## Ni3Ir4 (I4/mmm)
LDA results
density of states within about 0.2 eV of the Fermi energy: 1.434 states/eV per atom

## W4CoAl3 (Cm)
PBEsol results
density of states within about 0.2 eV of the Fermi energy: 0.760 states/eV per atom
spin polarization near the Fermi level: -2.68 %
highest spin moment of any atom: 0.629 μB